| Crystal | Symmetry | Case | expt. | Method | Remark | Result |
|---|---|---|---|---|---|---|
| CsCdInCl₆ | P312 | - | - | AM05 | - | calculated smallest direct gap 3.698 eV |
| Co₃Cu₅ | P4mm | - | - | SevenNet-l3i5 (machine-learned potential) | - | shear modulus (Hill average) 54.80 GPa; Young's modulus (Hill average) 149.8 GPa; elastic constant C11 217.2 GPa; elastic constant C12 181.7 GPa; elastic constant C13 162.5 GPa; elastic constant C33 237.9 GPa |
| Cr3S4 | R-3 | at 2 GPa | - | DFT (LDA) | - | density of states within about 0.4 eV of the Fermi level 0.672 states/eV per atom |
| KSbI4 | C2/m | - | - | rev-vdW-DF2 | - | formation energy -1.00 eV per atom |
| Nb2MoAl12 | Cm | +1% uniaxial strain along [010], other dimensions held | - | DFT-PBEsol | - | density of states within about 0.4 eV of the Fermi level 0.459 states/eV per atom; energy relative to the unstrained cell 0.975 meV/atom; uniaxial stress, positive in tension 2.077 GPa |
| pyrite-type PbO₂ | - | +4.5% axial strain along [001] at fixed cross-section | unstrained PbO2 (β, P42/mnm): optical gap 1.7 eV | TM | - | calculated band gap 0.00 eV |
| MgTe | F-43m | at 4.5 GPa | - | WC | - | hole mass (harmonic mean over directions) 0.407 m_e |
| ordered Mg₀.₅Hg₀.₂₅Cd₀.₂₅Te | P3m1 | - | - | WC | - | hole mass (harmonic mean over directions) 0.189 m_e |
| ZnSeO₄ | I4₁/a | lattice fixed to that of ZnMoO₄ | - | DFT-PBEsol | - | hole mass (harmonic mean over directions) 2.564 m_e |
| RuCu2Al3 | P-3m1 | - | - | hybrid DFT (HSE06) | - | calculated band gap 0.00 eV |
| Ni₂HfGe₂ | I4/mmm | - | - | hybrid DFT (HSE06) | - | density of states within about 0.2 eV of the Fermi level 0.335 states/eV per atom |
| Pd2CuIn | P4/mmm | +2% biaxial strain in the (110) plane, other dimensions held | - | r2SCAN+SOC | doubtful | mean Fermi velocity 5.870 10⁵ m/s |
| Ag₂Cu₄Ir | Imm2 | - | - | DFT-PBEsol | - | formation energy 0.19 eV per atom |
| NiAg₂CuO₄ | P2/m | +0.5% (001) biaxial strain | - | DFT-PBEsol | doubtful | volume 11.5 Å³ per atom |
| ordered NbAl₀.₅Ga₀.₅ | Fdd2 | - | - | DFT (r2SCAN) | - | density 7.048 g/cm³; mean distance to the nearest neighbour 2.536 Å |
| YPdGeSi | Cmcm | - | - | PET-OMat-S (machine-learned potential) | - | bulk modulus 99 GPa |
| Bi₂Se | P3̄m1 | [112̄0]–[11̄00] shear strain: +2.25% | - | PET-OMat-S+D3(BJ) (machine-learned potential) | - | energy relative to the unstrained cell 0.744 meV/atom; shear stress 0.356 GPa |
| Hf₂CN₄ | P3̄m1 | +2% (0001) biaxial strain | - | hybrid DFT (HSE06) | - | mean electron effective mass 0.89 electron masses |
| Cu₂MoSe₄ | I4̄2m | - | - | hybrid DFT (HSE06) | - | onset of strong absorption (10 per μm) 2.139 eV; reflectance at 589 nm 36.87 %; refractive index at 589 nm 4.057; extinction coefficient at 589 nm 0.363; refractive index at 193 nm 1.648; extinction coefficient at 193 nm 1.544 |
| Cd3HgZn4S8 | R3m | - | - | Stillinger-Weber (force field) | - | shear modulus (Hill average) 35.21 GPa; Young's modulus (Hill average) 92.20 GPa; elastic constant C11 136.7 GPa; elastic constant C12 55.14 GPa; elastic constant C13 52.29 GPa; elastic constant C33 132.3 GPa |
| AtBr₂F | Cmc2₁ | - | - | TASK | - | mean electron effective mass 1.04 electron masses |
| BaScGa₂O₆ | R3̄ | - | - | MACE-MPA-0 (machine-learned potential) | - | shear modulus (Hill average) 29.80 GPa; Young's modulus (Hill average) 81.00 GPa; elastic constant C11 184.3 GPa; elastic constant C12 82.25 GPa; elastic constant C13 46.78 GPa; elastic constant C33 152.9 GPa |
| TiSe₂ | P6₃mc | (0001)-plane biaxial strain: -3%, cell clamped out of plane | - | PBEsol+DMFT | - | largest lasting moment of a d shell in the paramagnet 0.060 μB; largest instantaneous moment of a d shell 1.491 μB; mass enhancement of the quasiparticles 1.105 |
| TiGa₇ | Fm3̄m | - | - | DFT (r2SCAN) | - | formation energy -0.04 eV per atom |